Computed values

Within hybrid DFT (HSE06), the F-Zr pair (F(O)–Zr(Hf)) in monoclinic HfO2 (charge 0, spin 1/2, on the O site with 3 Hf at a mean 2.08 Å, about C1 symmetry, nucleus: Hf with 7 O at 2.06 to 2.24 Å, 3.36 Å from the atom with the most spin) (remark: hardly checked against measurements for such a metal; the isotropic part lacks core polarization) is found to have a ¹⁷⁷Hf principal hyperfine coupling constant (smallest in magnitude) of -4.51 MHz, a hafnium-177 hyperfine interaction tensor eigenvalue with the middle absolute value of -9.80 MHz and a largest-magnitude principal value of the ¹⁷⁷Hf hyperfine tensor of -11.4 MHz.